compound; space group; system; theory; remark; result; lab value
Mn5Co; P-62m; -; MACE-MPA-0 (machine-learned potential); -; compression modulus 182 GPa; -
SrCO3 (strontium carbonate); R3m; +1.5% uniaxial strain along [0001]; HSE06+BSE; -; "binding energy of the lowest zero-momentum exciton 2.146 eV; 589 nm refractive index with excitonic contributions included 1.757"; unstrained SrCO3 (aragonite type, Pnma): refractive index = 1.62 (average over the principal directions)
Pd2CuSn; I4/mmm; -; PBEsol; -; heat of formation -0.43 eV/atom; -
MgCdO2; R3m; at 8 GPa; evGW@r²SCAN; -; calculated lowest direct bandgap 2.856 eV; -
ZnTiO3 (zinc metatitanate); Cmc2_1; -; HSE06+BSE; -; "binding energy of the lowest zero-momentum exciton 0.639 eV; EX (lowest bright state) 3.784 eV; 589 nm refractive index with excitonic contributions included 2.361"; -
BaSrPd2Ag; C2; -; vdW-DF-cx; -; density of states within about 0.4 eV of the Fermi energy 0.403 states/eV per atom; -
MgHgO2; R-3m; -; SCAN+rVV10; -; CBM effective mass 0.41 m_e; -
Sr2SnS3Se; Ama2; -; r2SCAN; without LO-TO splitting; maximum zone-center phonon frequency (no LO-TO splitting) 354 cm⁻¹; -
Al3As2Sb; P3m1; -; PBEsol+D3; doubtful; CBM effective mass 0.32 m_e; -
CoCuAl4; R-3m; -; r2SCAN; -; heat of formation -0.22 eV/atom; -
Cu2CdPbTe4; I-42m; -; MACE-MPA-0 (machine-learned potential); -; heat of formation -0.19 eV/atom; -
Pb2GeTe2F2; P-4m2; -; PBEsol; -; volume 25.0 Å3/atom; -
CsPN2; Fd-3m; -; PBEsol; -; CBM effective mass 0.42 m_e; -
Nb4Cr; R-3m; -; PBEsol; -; compression modulus 193 GPa; -
Mg3Co2Cu; Cmmm; -; LDA; -; density of states within about 0.2 eV of the Fermi energy 0.735 states/eV per atom; -
LaYCu2S4; P-3m1; -; r2SCAN; without LO-TO splitting; maximum zone-center phonon frequency (no LO-TO splitting) 434 cm⁻¹; -